Simulation summary

Task: estimate the DFT (r2SCAN) result for FeNi6As (P4/mmm, no. 123).
Answer: d ln μ/d ln V of the magnetic moment μ 1.28 and bulk modulus under hydrostatic loading 196 GPa

Q: What does DFT (r2SCAN) give for Ba6Ca (R-3m)?
A: The d ln μ/d ln V of the magnetic moment μ is 0.10 and the bulk modulus under hydrostatic loading is 9.2 GPa.

Q: What does DFT (r2SCAN) give for MnAu6Al2 (C2/m, no. 12)?
A: The d ln μ/d ln V of the magnetic moment μ is 0.38 and the bulk modulus under hydrostatic loading is 130 GPa.

Q: What does DFT (r2SCAN) give for Fe2AlSi (P4/mmm, no. 123)?
A: The d ln μ/d ln V of the magnetic moment μ is 1.34 and the bulk modulus under hydrostatic loading is 237 GPa.

Task: estimate the DFT (r2SCAN) result for Ru2CrGa (Fm-3m, no. 225).
Answer: d ln μ/d ln V of the magnetic moment μ 3.46 and bulk modulus under hydrostatic loading 221 GPa

Q: What does DFT (r2SCAN) give for V4Mn5Ru (P4/mmm, no. 123)?
A: The d ln μ/d ln V of the magnetic moment μ is 1.64 and the bulk modulus under hydrostatic loading is 109 GPa.

Q: What does DFT (r2SCAN) give for MnAl3 (P42/mnm)?
A: The d ln μ/d ln V of the magnetic moment μ is 2.16 and the bulk modulus under hydrostatic loading is 91.8 GPa.

Task: estimate the DFT (r2SCAN) result for TaNi7 (P-6m2).
Answer: d ln μ/d ln V of the magnetic moment μ 4.08 and bulk modulus under hydrostatic loading 228 GPa